A neutral vacant P site (site 3 of 4) in Al2PAs (space group P1) (32-atom cell, from the pure elements) was studied in HSE06 (remark: doubtful: it includes the strain energy of another functional's geometry), where its formation enthalpy equals 4.38 eV.

The (11-20) surface of VWZr2C4 (space group R3m) (7.9 Å film) was studied in r2SCAN+SOC (remark: doubtful: it includes the strain energy of another functional's geometry), where its E_surf equals 2.80 J/m^2.

A sheet of In3GaTeSe3 was studied in SevenNet-l3i5+D3(BJ) (machine-learned potential), where its formation energy per atom equals -0.37 eV/atom.

The (110) surface of Al2FeSc (space group P4/mmm) (8.3 Å film) was studied in HSE06, where its electronic DOS in a window of about ±0.2 eV centered on the Fermi energy equals 0.357 states/eV per atom, its spin polarization ratio near the Fermi energy equals 5.93 % and its maximum site-projected spin moment equals 2.830 μ_B.

The (101) surface of Ti5Sb3 (space group I4/mcm) (12.0 Å film) was studied in r2SCAN, where its mean distance to the closest neighbouring atom equals 2.748 angstrom, its film thickness t from the outermost nuclear positions equals 10.61 angstrom and its shortest nearest-neighbor distance equals 2.680 angstrom.

Within HSE03, the (100) surface of NbHfLaN3 (space group P21/m) (5.6 Å film) is found to have a work function of 2.71 eV.

Within HSE06, the (110) surface of In4Ag (space group I4/m) (4.9 Å film) (remark: doubtful: the k-mesh, or the interpolation on it, may be too coarse) is found to have an electronic DOS in a window of about ±0.2 eV centered on the Fermi energy of 0.254 states/eV per atom.

A neutral vacant Li site in HgLi2SiSe4 (space group I-42m) (32-atom cell, from the pure elements) was studied in r2SCAN, where its formation enthalpy equals 3.36 eV.

Within r2SCAN, a neutral Cu interstitial defect in Zn2CdSTe2 (space group C222) (24-atom cell, from the pure elements) is found to have a formation enthalpy of 1.25 eV.

Within PBEsol, Ni2La2O5 (space group C2/c) is found to have an electronic DOS in a window of about ±0.4 eV centered on the Fermi energy of 0.251 states/eV per atom, a spin polarization ratio near the Fermi energy of -37.65 % and a maximum site-projected spin moment of 1.012 μ_B.

An In-for-Sn substitution in antiperovskite SnY3C (1 in 8) was studied in PBEsol, where its electronic DOS in a window of about ±0.4 eV centered on the Fermi energy equals 0.406 states/eV per atom.

Within r2SCAN+D3(BJ), Ga4S4TeSe (space group Imm2) (remark: doubtful: it includes the strain energy of another functional's geometry) is found to have an E_mix (ref. Ga2S2Te and Ga2S2Se, both I41md) of 1.466 meV per atom.

The (0001) surface of trigonal InNa3Cl6 (12.4 Å film) was studied in r2SCAN, where its computed smallest direct gap equals 4.518 eV.

Within SG4, the (110) surface of Fr2KYBr6 (space group Fm-3m) (8.2 Å film) is found to have an ionisation energy of 6.04 eV.

Within HSE06, the (100) surface of YSc2N3 (space group P4/nmm) (9.8 Å film) is found to have a CBM depth below vacuum of 2.16 eV.

The (100) surface of GaZrSe (space group P4/nmm) (7.3 Å film) was studied in LDA (remark: doubtful), where its electronic DOS in a window of about ±0.2 eV centered on the Fermi energy equals 0.532 states/eV per atom.

A two-dimensional (2D) nanosheet of HfCu2Se3 (space group P21/m) (1 layer) was studied in vdW-DF-C09, where its ionisation energy equals 5.00 eV.

Within PBEsol, AlFe5 (space group P4/mmm) is found to have an electronic DOS in a window of about ±0.4 eV centered on the Fermi energy of 1.164 states/eV per atom, a spin polarization ratio near the Fermi energy of 20.65 % and a maximum site-projected spin moment of 2.206 μ_B.

Within PBEsol, Hf2Zr2Zn2In5 (space group Pm) is found to have an electronic DOS in a window of about ±0.4 eV centered on the Fermi energy of 0.455 states/eV per atom, an isotropic shear modulus μ (Hill approximation) of 58.88 GPa, a Hill-averaged Young's modulus of 148.2 GPa, an E_mix (ref. Zr4Zn2In5 and Hf4Zn2In5, both P2/m) of -0.103 meV per atom, a ν_VRH of 0.258 and a polycrystalline P-wave velocity of 4.395 km s⁻¹.

N substituting for S (next to 3 In and 1 Rh) in RhIn2S4 (space group Imma) (1 in 16) was studied in PET-OMAD-S (machine-learned potential), where its substitution energy equals 1.42 eV.

A two-dimensional (2D) nanosheet of ZrBrCl (space group P21/m) (2 layers) was studied in r2SCAN+D3(BJ), where its CBM depth below vacuum equals 4.03 eV.

The (110) surface of CaP3 (space group C2/m) (10.6 Å film) was studied in r2SCAN, where its work function equals 4.10 eV.

Within HSE06, Be2SeTe (space group I-42d) is found to have a threshold energy for strong absorption (10 per micrometer) of 4.778 eV, an optical reflectivity at a wavelength of 589 nm of 19.83 %, a refractive index at 589 nm of 2.605, an extinction coefficient k at 589 nm of 0.000, a refractive index at 193 nm of 3.127 and an extinction coefficient k at 193 nm of 2.915.

Within PBEsol, RhPd4Ni4 (space group I4/mmm) is found to have a polycrystalline transverse sound velocity of 2.786 km s⁻¹ and a ΘD (elastic) of 397.4 K.